DFT results

Compound & Space group & System & Functional & Result & experiment \\
\hline
RbCuMnS$_{2}$ & I-4m2, no. 119 & -3% biaxial strain in the (001) plane & PBE & length of lattice vector a 3.880 Å; unit-cell parameter c 14.14 Å; theoretical density 4.183 g/cc; average distance from each atom to its closest neighbor 2.619 Å; shortest S–neighbor distance in the first coordination shell 2.409 Å; longest S–X distance (X = first-shell neighbor) 2.409 Å & - \\
MnCoB$_{4}$ & Pmm2, no. 25 & +1.2% biaxial strain in the (001) plane & PBEsol & length of lattice vector a 2.843 Å; lattice parameter b 4.389 Å; unit-cell parameter c 3.729 Å; theoretical density 5.607 g/cc; average distance from each atom to its closest neighbor 1.885 Å; shortest Mn–neighbor distance in the first coordination shell 2.032 Å & - \\
1T-hafnium diselenide & - & +0.75% biaxial strain in the (0001) plane & PBE+D3(BJ) & length of lattice vector a 3.743 Å; unit-cell parameter c 6.049 Å; theoretical density 7.612 g/cc; average distance from each atom to its closest neighbor 2.675 Å; shortest Hf–neighbor distance in the first coordination shell 2.675 Å; longest Hf–X distance (X = first-shell neighbor) 2.675 Å & unstrained HfSe2 (CdI2 type, P-3m1): a = 3.748 Å; unstrained HfSe2 (P-3m1): density = 7.46 g/cm³ \\
silicon carbide & R-3m, no. 166 & - & rev-vdW-DF2 & length of lattice vector a 2.851 Å; unit-cell parameter c 39.00 Å; theoretical density 2.911 g/cc; average distance from each atom to its closest neighbor 1.810 Å; shortest distance between silicon and a neighbouring atom 1.833 Å & SiC (6H, P63mc): density = 3.22 g/cm³ (ceramic, hot pressed, 92% 6H with minor other polytypes, minimal porosity) \\
GeSiO$_{4}$ & C222$_{1}$, no. 20 & +0.5% biaxial strain in the (010) plane & PBEsol & length of lattice vector a 7.100 Å; lattice parameter b 7.062 Å; unit-cell parameter c 7.042 Å; theoretical density 3.098 g/cc; average distance from each atom to its closest neighbor 1.648 Å; shortest Si–neighbor distance in the first coordination shell 1.628 Å & - \\
ScRuFe$_{2}$O$_{6}$ & R3, no. 146 & - & PBE & length of lattice vector a 5.120 Å; unit-cell parameter c 14.29 Å; theoretical density 5.433 g/cc; average distance from each atom to its closest neighbor 1.973 Å & - \\
MnFe$_{2}$PdB$_{2}$ & Cmm2, no. 35 & - & PBEsol & length of lattice vector a 4.312 Å; lattice parameter b 7.348 Å; unit-cell parameter c 7.191 Å; theoretical density 8.590 g/cc; average distance from each atom to its closest neighbor 2.161 Å; shortest Fe–neighbor distance in the first coordination shell 2.091 Å & - \\
Bi2PbSnO6 & Pmm2 & - & PBEsol & length of lattice vector a 3.755 Å; lattice parameter b 7.665 Å; unit-cell parameter c 5.801 Å; theoretical density 8.352 g/cc; average distance from each atom to its closest neighbor 2.140 Å & - \\